{"formula": "HZO", "sg": "Pc", "case": "(Ga_Hf–H_i) defect complex, polar orthorhombic phase, Hf and Zr in alternate (001) planes, charge +1, spin 1/2, about C1 symmetry, nucleus: O with 1 Hf at 2.02 Å, 1 Zr at 2.14 Å and 1 O at 2.27 Å, with the most spin", "xc": "DFT-HSE06", "remark": "a lower, rearranged state exists", "atomic p spin population ρ_p (PAW sphere) [electrons]": 0.492}
{"formula": "reaction Zr(cyclo[CCHCHCHCH])CpCl2* → ZrCpCl2* + cyclo[CCHCHCHCH]* on Al-terminated D023-ZrAl3(110)", "xc": "RPBE//rev-vdW-DF2", "remark": "this method puts whole depositions too far uphill", "ΔE of reaction with adsorbates at infinite separation [eV]": -0.34}
{"formula": "bare Ag(111)", "case": "ordered monolayer of the carboxylic acid C12H25NO2 (R-COOH → RCOO* + ½ H2, R = 11-aminoundecyl), 3.97 molecules per nm², 2 per cell", "xc": "BEEF-vdW on rev-vdW-DF2 geometries", "remark": "not checked against measurements", "grafting energy per molecule from the vapour onto the ungrafted surface (favourable when negative) [eV]": -0.67, "substrate work function before coating [eV]": 4.64}
{"formula": "Pd_Zr in a-Ru50Zr50", "case": "site-averaged", "xc": "DFT-r2SCAN", "remark": "this method missed its lab check; a learned potential made the glass; some hops end in hardly any well; only 1 site gave a value; sites were chosen for an easy hop of the host's atom", "Q − Q_self for the vacancy hop, with Zr as the self-diffusing atom (barrier difference less binding) [eV]": 0.04}
{"formula": "V_N near the Al0.5Ga0.5N/GaN(0001) interface, with the Al0.5Ga0.5N pseudomorphic", "case": "interface 2 (N-polar (000-1) GaN vs Al0.5Ga0.5N), 1.5 Å into Al0.5Ga0.5N, NN: 2 Al + 2 Ga", "xc": "DFT-HSE06", "remark": "one site in one model; this method missed its lab check", "configuration-coordinate difference ΔQ between the +3 and +1 charge states [amu^½ Å]": 7.4}
{"formula": "a-In2O3", "case": "reaction In-O + H2S → In-SH + H-O of one molecule with one In-O bond, at one 2.1 Å bond picked as typical, with the attacked In bonded to 5 O, and the leaving O to 4 In at angles of 99°, 106° and 126° to the bond, with the molecule beside it, before it reacts", "xc": "r2SCAN+rVV10", "remark": "a learned potential made the glass; other bonds change too", "atoms-in-molecules (AIM) charge on the In undergoing attack [e]": 1.89, "Bader charge on the leaving O atom [e]": -1.25, "QTAIM charge of the molecule's S atom [e]": -0.11, "transferred-H Bader charge [e]": 0.15}
{"formula": "cubic gallium(III) phosphide", "case": "(S_P–H_i) defect complex, charge 0, C3v symmetry, local vibrational mode: the highest of 3 found about its light atoms, mainly a stretch of Ga-H", "xc": "PBEsol at r2SCAN's lattice", "harmonic vibrational frequency (64-site supercell, single k-point) [1/cm]": 1580}
{"formula": "step cyclo[CH2CH2CH2CHCH]* → cyclo[CH2CH2CHCHCH]* + H* on silicon-terminated HfSi(210) (axes b < c < a)", "xc": "rev-vdW-DF2", "remark": "this method missed its lab check", "energy barrier for the surface reaction from the adsorbed initial state [eV]": 0.84, "E_TS − E(gas-phase reactant) [eV]": -0.11}
{"formula": "interstitial H near the interface of Al2O3 on Ge(001)", "case": "0.3 Å into the Ge from interface 2, the lower (001) face of Ge against Al2O3, bonded to 1 O at charge +1, bonded to 1 O at charge -1", "xc": "DFT-HSE06", "remark": "one site in one model; the H stays a proton, with its electrons on the stack's own atoms; its depth differs with its charge; this method missed its lab check; includes rebonding", "configuration-coordinate difference ΔQ between the +1 and -1 charge states [amu^½ Å]": 14.9}
{"formula": "HfO2(001) (monoclinic, hydroxylated, bridging OH at 7.6 nm⁻²)", "case": "surface Hf atom (bonded to 6 O, and to F of the adsorbate; 1.0 Å below the adsorbate-free surface's top heavy atom; Hf-O 2.06 to 2.27 Å, Hf-adsorbate F 1.99 Å; one of 2 alike) beside reacted NF3 (split into NO (with O from the slab, on O) and 3 × F (on Hf)), at a coverage of 0.95/nm²", "xc": "r2SCAN ΔSCF on r2SCAN+rVV10 geometries", "remark": "its lab check passed, but had no case like this; other products may be lower; less sure for a transition metal in a compound", "Hf 4f7/2 binding energy shift relative to the substrate peak [eV]": 0.49, "Hf 4f7/2 core-level shift excluding final-state screening, relative to the same line of the substrate [eV]": 0.21, "final-state term of ΔE_B(Hf 4f7/2) relative to the substrate peak [eV]": 0.28}
{"formula": "2H-aluminum nitride", "case": "Ta_Al center, charge 0, spin 1, about C3v symmetry, nucleus: N with 4 Al at 1.92 to 1.97 Å and 1 Ta at 2.65 Å, 2.65 Å from the atom with the most spin", "xc": "DFT-HSE06", "smallest-magnitude principal value of the ¹⁴N hyperfine tensor [MHz]": -0.27, "¹⁴N HFC principal value A_ii (second largest in magnitude) [MHz]": -0.27, "¹⁴N HFC tensor principal value of greatest magnitude [MHz]": -1.60, "core-polarization correction to the ¹⁴N Fermi-contact hyperfine coupling [MHz]": -0.15}
{"formula": "β-Si3N4(0001) surface terminated with 6.0 NH2 and 6.0 NH per nm²", "case": "band of the twist of NH2 bonded to Hf and Si (mixed with the wag of NH2 bonded to Hf and Si; the higher in wavenumber of 2 such; one mode per cell) at the reacting site after the step N-HfCl2(NH2)* + NH3 → N-HfCl(NH2)2* + HCl (earlier: HfCl4 binds at N-H and loses Cl as HCl, then NH3 replaces the grafted group's Cl with NH2, releasing HCl), 1.5 nm² surface cell", "xc": "rev-vdW-DF2", "remark": "not checked against measurements; the product may have lower forms", "IR intensity per cell with the field normal to the surface [km/mol]": 4.4}
{"formula": "dissociation of adsorbed Al(CH3)2Cl into adsorbed Al(CH3)Cl and CH3 on Al-terminated Al3Ta(110) with 7.2 preadsorbed Br atoms per nm²", "case": "supercell area of 1.4 nm²", "xc": "harmonic transition-state theory on rev-vdW-DF2", "remark": "this method missed its lab check on clean surfaces' barriers; the surface itself rearranges; the layer rearranges into a lower form than its reference; the barrier may be far too high, as the path may not begin at the reactant's lowest pose; counts from the reactant's rearranged layer; the top may be too high, as its layer is in a higher form than the reactant's; may include a further rebuilding of the surface; may be too fast, as any rise to the separated fragments isn't counted", "lg(k_fwd/s⁻¹) at 200 °C": -1.9, "lg(k_fwd/s⁻¹) at 300 °C": 0.6, "lg(k_fwd/s⁻¹) at 400 °C": 2.3}
{"formula": "amorphous InGaZnO4 quenched at 3 K/ps", "case": "O atom (bonded to 2 In, 1 Ga and 1 Zn at 1.86 to 2.30 Å), defect-free quenched configuration #6", "xc": "r2SCAN with semicore states", "remark": "such values missed their lab check; a learned potential made the glass", "¹⁷O C_Q [MHz]": -3.10}
{"formula": "gas-phase dissociation Pt(OH)(hfac)⁺ → Pt(OH)⁺ + hfac", "case": "hfac: hexafluoroacetylacetonato", "xc": "ωB97M-V//ωB97X-D3(BJ)", "remark": "not checked against measurements", "dissociation energy (T = 0 K) [eV]": 3.78}
{"formula": "amorphous Ga-Zn-O with Ga:Zn = 1:5", "case": "Zn atom (bonded to 4 O; 3.64 Å from the defect) at an O vacancy (charge +2; the missing O was bonded to 1 Ga and 2 Zn; nearest metals Zn at 2.0 Å, Zn at 2.7 Å, Ga at 2.7 Å, Zn at 2.8 Å and Zn at 3.0 Å)", "xc": "LAK on r2SCAN geometries", "remark": "such values missed their lab check; a learned potential made the glass; includes a lasting rearrangement of the glass; the sign means little, as η is near 1", "⁶⁷Zn quadrupolar coupling constant C_Q [MHz]": -11.8}